DFT results

4H-silicon carbide, point defect W_Si, on the quasi-cubic site of Si, net spin 0 μB at charge +2 and 1 μB at charge +1; DFT (r2SCAN) (remark: such values missed their lab check); emission linewidth at 0 K for electron capture by the +2 charge state: 0.37 eV
diamond cubic silicon, v_Si–In_Si complex, net spin 0 μB at charge +1 and 1 μB at charge 0; DD-r2SCAN (remark: it has rearranged away from the named sites); (+/0) level relative to the valence band maximum: 0.34 eV; (+/0) level's depth below the conduction band minimum: 0.80 eV
one Br atom on free-standing monolayer 1H-WS2 with one S vacancy in the upper face, where it lands from below; RPBE-D3(0) on r2SCAN+rVV10 geometries; M_tot (spin): 1 Bohr magnetons
gas-phase reaction Al(CH3CH(CH3)O)(CH3)2 → Al(CH3CHO)(CH3)2 + CH3; r2SCAN-D4//PBE0-D3(BJ) (remark: not checked against measurements); 298 K enthalpy of reaction: 318.7 kJ mol⁻¹
beta-silicon nitride in P6₃/m, #176, point defect Tc_Si, in its lowest form at each charge; DFT (r2SCAN) (remark: the supercell may bias an open shell's anisotropy; not checked against measurements); lowest principal value of the force dipole tensor at defect charge q = 0 (positive when it dilates the crystal): 6.1 eV; intermediate eigenvalue of the elastic dipole tensor in charge state 0 (positive for lattice expansion): 14.1 eV; largest principal value of the elastic dipole tensor in charge state 0 (positive for lattice expansion): 17.2 eV
wurtzite gallium(III) nitride in P6₃mc, #186, point defect Ge_N, charge 0, spin 1/2, about C1 symmetry, nucleus: Ga with 3 N at 1.93 to 1.96 Å and 1 Ge at 2.26 Å, 2.26 Å from the atom with the most spin; hybrid DFT (HSE06) (remark: the isotropic part lacks core polarization); smallest-magnitude principal value of the ⁶⁹Ga hyperfine tensor: 15.8 MHz; gallium-69 hyperfine parameter along the principal axis of second-strongest coupling: 16.3 MHz; ⁶⁹Ga A-tensor eigenvalue of largest magnitude: 62.7 MHz
reaction MoO2(CH3C(O)CC(CH3)O)(acac)* → MoO2(acac)* + CH3C(O)CC(CH3)O* on Mo(110), acac: acetylacetonate; harmonic transition-state theory on r2SCAN+rVV10//rev-vdW-DF2 (remark: the same calculation in rev-vdW-DF2 missed its lab check on barriers; the barrier may be too low, as DFT didn't follow the whole path; the barrier may be far too high, as the path may not begin at the reactant's lowest pose); log10 of the reverse reaction rate per site in s⁻¹ at unit coverages and 300 °C: -2.3
hydroxylated (1̄11) surface of monoclinic HfO₂ with 2.3 terminal OH/nm² and 2.3 bridging OH/nm², band of the Hf-Cl stretch of Cl bonded to Hf (mixed with the skeletal bend at Hf bonded to three Cl and three O; skeletal bend at Hf bonded to Cl and six O; one mode per cell) at the reacting site after the step O-H* + HfCl4 → O-HfCl3* + HCl, 1.3 nm² cell; r2SCAN+rVV10 (remark: the product may have lower forms); mean length of the bonds involved in the stretch: 2.350 Å; interatomic force constant along the bond axis, from the Cartesian Hessian: 12.4 eV/Å²